Simulation summary

crystal  space group  theory  spin-orbit-corrected cohesive energy E_coh [eV/atom]
TaNa₂KO₄  I4̄2m, No. 121  DFT-r2SCAN  5.20
WCaON₂  Pmc2₁, No. 26  DFT-r2SCAN  5.98
OsRb₂OCl₅  I4mm, No. 107  r2SCAN+rVV10  3.63
Ta₃Ca₂KO₁₀  P4/mmm, No. 123  DFT-r2SCAN  6.63
NASICON-type RbHf₂P₃O₁₂  -  DFT-r2SCAN  6.17
Ca3HfZr2N6  C2/m  DFT-r2SCAN  6.13
WRbO₂F₃  Imma, No. 74  DFT-r2SCAN  5.16
AlFeIr₂  P4/mmm, No. 123  DFT-r2SCAN  5.86